chalcopyrite NaPN₂, biaxial ε_∥ = -0.8%, (001) plane by DFT (PBE) → theoretical smallest valence-to-conduction band gap at the same k-point 4.717 eV
PtCo₃GeSi₃ [Pm, no. 6] by r2SCAN meta-GGA → mean atomic volume 13 Å³/atom
MoW₃S₆Se₂ [Cm, no. 8], uniaxial [001] strain of -0.8% by PBE+D3(BJ) → mean atomic volume 18 Å³/atom
HfSSe [P2/m], +1% uniaxial strain along [001], other dimensions held by GLLB-SC → theoretical bandgap energy 1.2 eV
C15 ScAl₂, at 10 GPa by DFT (PBE) → theoretical bandgap energy 0.0 eV; vs experiment: ScAl2 (C15 (Cu2Mg type), Fd-3m) at ambient pressure: band gap 0 eV (a metal, no gap)
Sr₄V₆O₁₃ [I-43m, no. 217] by r2SCAN meta-GGA → net magnetic moment μ 0.5 Bohr magnetons per atom
AlSe (aluminum monoselenide), sheet, ε = +1.5% along the shortest lattice translation, zero transverse strain by DFT (PBEsol) → orientationally averaged effective hole mass (harmonic average) 0.748 m₀, total energy per atom referenced to zero strain 1.155 meV/atom, σ_2D (uniaxial, tensile positive) 0.616 N/m
CsO₃Br [R3m, no. 160] by DFT (PBEsol) → length of lattice vector a 6.427 angstrom, c-axis length 8.241 angstrom, crystallographic density D_x 4.407 g cm⁻³, average distance from each atom to its closest neighbor 1.987 angstrom; vs experiment: a = 6.47, c = 8.18 Å (G0_7 type)